First-principles data

* antiperovskite Nd3PbN [Pm-3m]: r2SCAN+rVV10 absorption of a small sphere in water (400 to 700 nm) 17 μm²/μm³, absorption of a small sphere in water (700 to 1350 nm) 6.4 μm²/μm³
* AuZn3 [P63/mmc]: r2SCAN reflectance (450 nm) 77 %, reflectance (550 nm) 69 %, reflectance (633 nm) 64 %, reflectance (650 nm) 63 %
* CuMn2Fe3(PO4)6 [P1]: r2SCAN+U electrons per atom (filled shells, Cu 3d) 8.9, band centre from the valence band top (filled shells, Cu 3d) -4.84 eV, electrons per atom (filled shells, Mn 3d) 4.8, band centre from the valence band top (filled shells, Mn 3d) -3.86 eV, electrons per atom (filled shells, Fe 3d) 5.6, band centre from the valence band top (filled shells, Fe 3d) -5.76 eV
* MnNi3Se8 [R-3m, rhombohedral]: r2SCAN+rVV10 largest spin moment within a sphere 3.07 μB
* Ag5Zn2Sn [I4/mmm]: r2SCAN reflectance (450 nm) 66 %, reflectance (550 nm) 71 %, reflectance (633 nm) 81 %, reflectance (650 nm) 82 %
* RbHg2TcBr8 [P-1]: r2SCAN+rVV10 mean electron effective mass 4.30 electron masses
* Ag4PtMg5 [P4/mmm, tetragonal]: r2SCAN (remark: metallic, and in good metals electrons carry most of the heat) bulk over shear modulus 2.62, longitudinal sound speed 4.08 km/s, transverse sound speed 2.05 km/s, mean sound speed 2.30 km/s, Debye temperature 264 K, minimum lattice thermal conductivity 0.67 W/(m K)
* AuPd4Mg2Sb [R-3m, rhombohedral]: r2SCAN density 10 g/cm³
* CoLi4SiO6 [C2, monoclinic]: r2SCAN+U site moments (Co) 0.95 μB
* Ga2IrRh [P4/mmm, tetragonal]: r2SCAN states at the Fermi level 0.34 per eV per atom
* Sr2RhPdAl6 [R-3m]: r2SCAN permittivity at 633 nm (ε1) 2.3, permittivity at 633 nm (ε2) 20
* C15H18N2O3 [P-1, triclinic]: HSE06 calculated band gap 2.85 eV